1. α-cristobalite SiO2(101) with 4.9 single silanols per nm², band of the bend of OH bonded to Ga and Si (one mode per cell) at the reacting site before the step Ga-O-H* + HfCl4 → Ga-O-HfCl3* + HCl (earlier: GaMe3 binds at O-H and loses Me as CH4, then H2O replaces the grafted group's Me with OH, releasing CH4 (twice)), 1.6 nm² cell: r2SCAN+rVV10 (remark: not checked against measurements) surface-normal component of the infrared intensity per cell 180 km/mol
2. dimerized Si(100) slab (2×1 reconstruction, one terminal H per dimer atom), band of the O-C stretch of CH3 bonded to O (mixed with the symmetric Hf-O stretch of O bonded to C and Hf; the higher in wavenumber of 2 such; one mode per cell) at the reacting site after the step Si-H* + Hf(OMe)4 → Si-Hf(OMe)3* + MeOH, simulation cell of 1.2 nm²: PBEsol (remark: not checked against measurements; the product may have lower forms; rough, from few k-points) per-cell infrared absorption intensity summed over x and y in the surface plane 13 km/mol
3. (0001) surface of β-Si3N4 bearing 6.0 NH2 and 6.0 NH per square nanometer, band of the bend of NH bonded to two B and Si (mixed with the bend of NH bonded to two Si; the lower in wavenumber of 2 such; one mode per cell) at the reacting site after the step N-H* + B2H6 → N-B2H5* + H2, simulation cell of 1.5 nm²: PBEsol (remark: not checked against measurements; the product may have lower forms; rough, from few k-points) per-cell infrared absorption intensity summed over x and y in the surface plane 130 km/mol
4. hydroxylated monoclinic HfO2(-111) slab carrying 2.3 bridging and 2.3 terminal OH groups per square nanometer, band of the C-H stretch of CH2 bonded to Al and C (the higher in wavenumber of 2 such; one mode per cell) at the reacting site after the step O-H* + AlEt3 → O-AlEt2* + C2H6, simulation cell of 1.3 nm²: PBEsol (remark: not checked against measurements; the product may have lower forms) surface-normal component of the infrared intensity per cell 5.1 km/mol
5. amorphous InGaZnO4 with 6.9 OH/nm², band of the Ga-O stretch of OH bonded to Ga (one mode per cell) at the reacting site after the step O-Si(SiCl3)Cl2* + H2O → O-Si(SiCl3)Cl(OH)* + HCl (earlier: Si2Cl6 binds at O-H and loses Cl as HCl; SiCl3 = trichlorosilyl), simulation cell of 1.2 nm²: r2SCAN+rVV10 (remark: not checked against measurements; one small patch, and a learned potential made the glass; the product may have lower forms) surface-normal component of the infrared intensity per cell 71 km/mol